Simulation summary

We ran r²SCAN on an O vacancy decorated with 2 F atoms in the interfacial region of Al2O3 on cation-terminated In0.5Ga0.5As(001) (0.1 Å into the In0.5Ga0.5As from interface 1, the upper cation-terminated (001) face of In0.5Ga0.5As against Al2O3) (remark: one site in one model; a nearby site is lower; a lower state of another sort isn't counted; not checked against measurements) and found that its reaction energy ΔE of passivation by atom exchange with F2 molecules, for a Fermi level in the middle of the In0.5Ga0.5As band gap (ΔE < 0 if exothermic) is -7.88 eV and its passivation reaction energy (negative if exothermic) from 2 HF, releasing H2 (Fermi level at mid-gap of In0.5Ga0.5As) is -2.24 eV.